Simulation summary

reaction Ti(N(CH3)2)3(Cp)* → Ti(N(CH3)2)2(Cp)* + N(CH3)2* on Al-terminated Al3Ti(110); rev-vdW-DF2; dTS(Ti-N), breaking bond: 3.01 Å; magnitude of the imaginary vibrational wavenumber at the saddle point, slab kept rigid: 46 cm^-1; Bader charge on the adsorbate in the transition state (net): -1.28 e; ZPE correction to Ea,fwd: -0.02 eV
reaction Ti(NH2)CpCl2* → TiCpCl2* + NH2* on N/Ti-terminated TiN(100); rev-vdW-DF2; dTS(Ti-N), breaking bond: 2.94 Å; magnitude of the imaginary vibrational wavenumber at the saddle point, slab kept rigid: 208 cm^-1; Bader charge on the adsorbate in the transition state (net): -0.81 e; ZPE correction to Ea,fwd: -0.04 eV